LAK on r2SCAN geometries predicts that a Ga atom (bonded to 4 O; 3.71 Å from the defect) at an O vacancy holding two H (charge 0; as two H on metals; the missing O was bonded to 1 Ga and 3 Zn; nearest metals Ga at 1.9 Å, Zn at 2.0 Å, Zn at 2.0 Å, Zn at 2.3 Å and Ga at 3.4 Å) in amorphous indium gallium zinc oxide with an atomic ratio of In:Ga:Zn = 1:3:6 (remark: such values missed their lab check; a learned potential made the glass) has a ⁷¹Ga C_Q of 24.2 MHz.
B3LYP-D4/C-PCM gives the third intermediate in the aqueous cleavage of the Ta-O bond of TaO(OH)2-OTaO(OH)2 (a cluster model of Ta2O5) by HF2⁻ with NH4⁺ (3 further explicit waters, etchant at 1 mol/L, its parts already together, a path on which the metal first binds the new group; at this point: with the bond whole and a new group other than water on the metal) an internuclear distance of the scissile Ta–O bond to the leaving group of 2.324 Å.
LDA on r2SCAN+rVV10 geometries predicts that wurtzite ZnO with a proton bonded to O at its 180° (21-30) domain wall (an IDB* with a kink every 2½ cells, whose step moves those kinks, charge +1, one defect per 89 Å² of wall) (remark: not checked against measurements; the defect partly reverses its neighbours; uncorrected for its images' field, which can attract the wall) has a domain-wall step barrier through the defect, easier direction of 0.620 eV, an Ea for the wall step through the defect, harder direction of 0.621 eV, an overall activation energy for the domain wall to cross the defect, easier direction of 0.927 eV and a maximum cumulative energy rise as the domain wall passes the defect, harder direction of 0.966 eV.
r2SCAN + Boltzmann transport with a constant mean free path gives Sc2Ir5SiB2 [P4/mbm] (r2SCAN structure) (remark: this method missed its lab check; so anisotropic that a polycrystal's value can lie far from the mean) a nH(295 K) from the magnitude of the mean Hall coefficient of 0.952 ×10²² cm⁻³.
r2SCAN on r2SCAN+rVV10 geometries gives a polar o-phase (Pca21) Hf0.5Zr0.5O2 (110) film with 8 layers of metal ions and vacuum on both sides (polar axis c, Hf and Zr in alternate planes, at -3% biaxial strain, bare) (remark: not checked against measurements) a total energy of the uncleaved crystal at matching strain relative to that of undeformed monoclinic bulk (space group P21/c) of 157.2 meV per cation.
r2SCAN+rVV10 predicts that isolated molybdenum atom on a free-standing hexagonal BN monolayer with a single nitrogen vacancy (where it lands from above) (remark: this method missed its lab check) has an atom height above the monolayer mid-plane of 1.75 Å.
r2SCAN gives the N-terminated rock-salt TiN(111) / Al-terminated θ-CuAl2(110) junction (listed from the bottom up, matched at 19:7 surface cells, strained by up to 1.4%, each crystal's close-packed rows turned from the last one's by 10°) (remark: an idealized interface; a layer is distorted or partly rebuilt; a lower structure may exist) an areal net Bader charge density of the lower TiN slab of -11.9 e/nm² and a net charge per unit area of the upper CuAl2 from Bader analysis of 11.9 e/nm².
r2SCAN+rVV10 predicts that the reaction Si-O + HCl → Si-Cl + H-O of one molecule with one Si-O bond in amorphous Si2N2O (at one 1.6 Å bond picked as typical, with the attacked Si bonded to 3 O and 1 N, and the leaving O to 2 Si at an angle of 145° to the bond) (remark: not checked against measurements; a learned potential made the glass) has a pre-reaction complex (PRC) formation energy from the free gas molecule and the empty glass host of 1.99 eV.
rev-vdW-DF2//r2SCAN+rVV10 gives AlCl3 adsorption on GaN(0001) with F coverage of three quarters relative to the top Ga atoms (coverage 0.95 per nm², intact) (remark: not checked against measurements; partly dissociated, with a bond stretched by over 18%; the slab has an unscreened polarization field; at best metastable, as a reacted form is lower in r2SCAN+rVV10; a bond of the surface opens) an energy of adsorption from half an isolated Al2Cl6 molecule of -2.48 eV.
r2SCAN gives an In atom (bonded to 6 O; to 5 O without the defect; 3.68 Å from the defect) at an O vacancy holding one H (charge -1; as H on metal; the missing O was bonded to 2 In and 2 Zn; nearest metals Zn at 2.0 Å, Zn at 2.1 Å, In at 2.1 Å, In at 2.3 Å and In at 3.7 Å) in amorphous indium gallium zinc oxide with an atomic ratio of In:Ga:Zn = 5:1:6 (remark: not checked against measurements; a learned potential made the glass; metals trap two of the electrons, and in HSE06 such forms are almost never as stable as charge +1; includes a lasting rearrangement of the glass; without the cell's charged background, about 0.2 eV higher per unit of positive charge; with the core hole its sign may differ) a ΔEB(In 1s, initial state) with respect to the pristine-film In average of 0.21 eV and an In 1s binding energy shift in the initial-state approximation, relative to the same atom without the defect of 0.06 eV.
harmonic transition-state theory on r2SCAN+rVV10//rev-vdW-DF2 gives the reaction CH3CH* + O* → CH2CH* + OH* on Co(0001) (remark: the same calculation in rev-vdW-DF2 missed its lab check on barriers) a log10 of the forward rate constant in s⁻¹ at 200 °C, per site at unit coverages of 2.1, a log10 of the forward rate constant in s⁻¹ at 300 °C, per site at unit coverages of 3.9, a log10 of the forward rate constant in s⁻¹ at 400 °C, per site at unit coverages of 5.2 and a lg(k_rev/s⁻¹) at 300 °C, site-normalised, unit coverages of 2.9.
r2SCAN + T-matrix and Boltzmann transport predicts that a substitutional fluorine impurity (F_C) in cubic C [Fd-3m] (neutral, 1 unpaired electron) (remark: this method missed its lab check; leaves out scattering by the defect's spin or reorientation) has a κL at 300 K with 1 × 10¹⁷ defects/cm³ of 2320 W m⁻¹ K⁻¹, a phonon thermal conductivity at 300 K and a defect density of 1 × 10¹⁸ cm⁻³ of 2190 W m⁻¹ K⁻¹, a lattice heat conductivity for 1 × 10¹⁹ defects per cubic centimeter at 300 K of 1550 W m⁻¹ K⁻¹, a κph (T = 300 K, N_def = 1 × 10²⁰ cm⁻³) of 649 W m⁻¹ K⁻¹ and a κph (T = 300 K, n_def = 1 × 10²¹ cm⁻³) of 236 W m⁻¹ K⁻¹.
B2GP-PLYP-D3(BJ)//ωB97X-D3(BJ) gives gaseous MoCl5(SMe2) (name: pentachloro(dimethyl sulfide)molybdenum) (remark: not checked against measurements) an ionization energy without geometry relaxation of 8.18 eV, a vertical EA of 3.37 eV, an adiabatic electron affinity (AEA) of 3.67 eV and a VDE (anion) of 3.77 eV.
r2SCAN predicts that Cl substituting for Co at the coincidence interface of Si-terminated CoSi2(111) with Si-terminated 3C-SiC(111) (most stable site, one solute atom per 1.10 nm², matched at 9:13 surface cells, rotated by 13.9°, SiC strained by 1.5% and 1.5%) (remark: an idealized interface, with no sites tried inside the SiC; a lower, rearranged form isn't counted) has a distance from the Cl solute to the nearest Si atom of 2.32 Å, a Bader charge of solute Cl of -0.85 e and a volume of the Voronoi polyhedron around the Cl solute of 16.5 Å3.
ωB97M-V/SMD//B3LYP-D4 predicts that the Si–N bond-breaking reaction between HF and Si(OH)2-NH in the Si3N4 model ring Si(OH)2NH(SiH2NH)3 under aqueous conditions (3 further explicit waters, etchant at 1 mol/L, an alternative to the lowest path found, associative path) (remark: this method missed its lab check; ωB97M-V's Si-N barriers are far below those from measured etch rates) has a Gibbs free energy barrier at 25 °C (largest rise from the reactants or any preceding minimum) of 56.1 kJ/mol.
PBEsol (partly with r2SCAN force constants) + T-matrix and Boltzmann transport gives a substitutional iridium impurity at the silicon site (Ir_Si) in 4H-SiC [P63mc] (4H polytype, hexagonal (h) Si site, charge +1, no free-carrier scattering, 1e20 defects/cm³) (remark: the same calculation in r2SCAN missed its lab check on dopants that give free carriers; the defect's scattering is probably a little low; from a small supercell, whose images affect the defect strongly; the force constants are rough) a 300 K lattice thermal conductivity k⊥c of 137 W m⁻¹ K⁻¹ and a κph(300 K) along c of 121 W m⁻¹ K⁻¹.
PBEsol on r2SCAN+rVV10 geometries gives a parallel-plate capacitor of wurtzite-type Al0.67Sc0.33N(0001) with both Al(111) plates grounded (8 cation planes thick, ordered alloy with zigzag chains of the rarer cation, fcc Al strained to fit the film, abrupt single-domain model, with 1/3 N removed for each outermost cation at its top interface, polarized away from the top interface) (remark: the same calculation in HSE06 missed its lab check) a conduction-band offset from the electrode Fermi level (P away from the interface) of 0.55 eV, an n-type Schottky barrier with polarisation pointing towards the interface of 0.85 eV, a hole barrier Φh at the interface with negative bound polarization charge of 2.27 eV and a Φp (P pointing toward the interface) of 1.97 eV.
transition-state theory with Eckart tunneling on r2SCAN-D4//ωB97X-D3(BJ) gives the ligand-exchange pathway from BCl3 + SiH2Cl2 to BHCl2 + SiHCl3 in the gas phase (remark: not checked against measurements) a log10 rate constant (cm3 molecule-1 s-1, 100 °C, high-P limit) of -26.7, a log10 rate constant (cm3 molecule-1 s-1, 200 °C, high-P limit) of -24.2, a log10 rate constant (cm3 molecule-1 s-1, 300 °C, high-P limit) of -22.5 and a log10 rate constant (cm3 molecule-1 s-1, 400 °C, high-P limit) of -21.3.
r2SCAN predicts that a substitutional carbon impurity at the oxygen site (C_O) in cassiterite (SnO2) (remark: this charge state isn't settled) has a closest carbon–oxygen distance, charge state +6 of 1.27 Å, an off-center distance of the C dopant, charge state +6 of 1.96 Å, a closest carbon–oxygen distance, charge state +4 of 1.30 Å, an off-center distance of the C dopant, charge state +4 of 2.98 Å, a closest carbon–oxygen distance, charge state +3 of 1.29 Å and an off-center distance of the C dopant, charge state +3 of 3.02 Å.
LAK on r2SCAN geometries gives heavily germanium-doped 3C-SiC (F-43m) with 1.56% silicon-site substitution (7.6×10²⁰ cm⁻³) (periodic array of neutral dopants, at the undoped r2SCAN lattice, no spin-orbit coupling) (remark: not checked against measurements) a conduction band velocity renormalization v/v_undoped at the nominal Fermi level for one electron per dopant (corrected for Brillouin-zone folding) of 1, an unfolded conduction band (CB) weight at the Fermi level for an electron density equal to the dopant density of 100 %, a Ge character of the conduction band at the Fermi level corresponding to one electron per dopant of 1.2 % and a projected weight of the undoped conduction band on the atom to be replaced, at the level one electron per dopant would reach of 1.2 %.
r2SCAN+rVV10 predicts that the reaction Si-O + H2 → Si-H + H-O of one molecule with one Si-O bond in Si40O40N18C10H14 model of amorphous SiOCN with 11 at.% hydrogen (lowest found in a search over such bonds) (remark: barely checked against measurements; the glass is a bond-switching model; probably about 0.2 eV too low, to judge by coupled cluster on molecules) has a transition-state energy relative to the gas-phase molecule and pristine glass of 1.71 eV.
RPBE//rev-vdW-DF2 predicts that the elementary step CH3C(CH2)NC* → CH3C(CH2)N* + C* on NiSi(111) with mixed Ni/Si termination (remark: the surface itself rearranges; the barrier may be far too high, as the path may not begin at the reactant's lowest pose) has a forward barrier Ea,fwd, referenced to the adsorbed reactant of 1.17 eV.
transition-state theory on RPBE//r2SCAN+rVV10 predicts that the etch step *IrCl2 + *Cl → IrCl3(g) (the Ir is an adatom, and takes Cl from the terrace) on Ir(111) with 3.9×10¹⁴ Cl/cm² on its terrace (1.02 nm² cell) (remark: not checked against measurements; the products lie above the transition state) has a log10[k(25 °C)/s⁻¹] for crossing the barrier of 1.4, a log10[k(250 °C)/s⁻¹] for crossing the barrier of 6.0 and a log10[k(600 °C)/s⁻¹] for crossing the barrier of 8.4.
scalar-relativistic CCSD(T) gives a pair of neutral Cl and Co atoms in vacuum (lowest electronic state found, relative to the separate atoms) (remark: not checked against measurements) an interaction energy at a separation of 1.1 Å of 36.40 eV, an interaction energy at a separation of 1.2 Å of 22.42 eV, an interaction energy at a separation of 1.3 Å of 13.20 eV, an interaction energy at a separation of 1.4 Å of 7.054 eV, an interaction energy at a separation of 1.5 Å of 2.982 eV and an interaction energy at a separation of 1.6 Å of 0.345 eV.
scalar-relativistic Hartree-Fock gives an isolated pair of neutral Tc and Te atoms (lowest electronic state found, spin-unrestricted) (remark: unlike r2SCAN's) a net unpaired electron count at an internuclear distance of 1.3 Å of 3, a net unpaired electron count at an internuclear distance of 1.4 Å of 5, a net unpaired electron count at an internuclear distance of 1.5 Å of 5 and a net unpaired electron count at an internuclear distance of 1.6 Å of 5.
r2SCAN+rVV10 gives Pca2₁ Hf0.5Zr0.5O2 with 3.12% Ca on cation sites, compensated by vacancies on 1.56% of O sites ((111) film at -2% biaxial strain, one quasi-random Zr16Hf15CaO63 cell) an effective CN of O of 3.4 and a d_mean(O), bond length of 2.124 Å.
r2SCAN+rVV10 predicts that a rutile TiO2 supercell (16 formula units) with 1 Sn substituting for Ti (stress-free, space group Fmmm) (remark: not checked against measurements) has an oxygen character of the valence-band-edge states of 0.98 and a proportion of the conduction band edge derived from titanium states of 0.95.
r2SCAN (VASP) predicts that Tl_Ga at the (111) extrinsic stacking fault in cubic GaAs [F-43m] (charge 0, relative to its site in the bulk) (remark: not checked against measurements) has an E_site (cubic stacking, 1.2 Å from the fault midplane toward the anion face) of 0.000 eV, a site energy at 2.0 Å from the fault center toward the cation face (hexagonal stacking) of -0.033 eV, a relative defect energy ΔE at a hexagonal (h) site 4.5 Å from the fault mid-plane towards the anion-polar face of -0.033 eV, a site energy ΔE in a cubic stacking environment, 5.3 Å from the centre of the planar defect towards the cation-terminated face of -0.006 eV and a site energy ΔE in a cubic stacking environment, 8.6 Å from the centre of the planar defect towards the cation-terminated face of 0.002 eV.
ωB97M-V//ωB97X-D3(BJ) predicts that gaseous RhMe2 (name: dimethylrhodium) (remark: not checked against measurements; a ground state's spin is unsure) has an adiabatic ionization energy of 8.02 eV.
r2SCAN gives Pca2₁ Hf0.5Zr0.5O2 with 6.25% Cr on cation sites, compensated by vacancies on 1.56% of O sites (stress-free, one quasi-random Hf15Zr15Cr2O63 cell, uniform polarization reversal through the tetragonal structure) (remark: not checked against measurements; the tetragonal structure is distorted) a polarization switching barrier of 64.5 meV per formula unit, an energy difference between the reversed and initial states at fixed dopant positions of 28.1 meV per formula unit and a spontaneous polarisation along c, taken as half the switched charge of 45.7 μC/cm2.
HISS predicts that a substitutional gallium impurity at the silicon site (Ga_Si) in alpha-quartz SiO2 [P3221] (net spin 1 μB at charge 0 and 0 μB at charge -1) (remark: such values missed their lab check) has a vertical photoluminescence energy for electron capture at charge 0 of 5.10 eV, a vertical optical transition energy for electron ionization at q = -1 of 8.37 eV, a vertical photoluminescence energy for hole capture at charge -1 of 0.61 eV and a vertical optical transition energy for hole ionization at q = 0 of 3.87 eV.
DD-PBE0 on HSE06 geometries predicts that Mg on Si's site in diamond cubic Si [Fd-3m] (charge -1, spin 1/2, about C3v symmetry, nucleus: Si with 3 Si at 2.32 to 2.33 Å and 1 Mg at 2.66 Å, with the most spin) has a N↑ − N↓ in the atom's Voronoi cell of 0.341 electrons.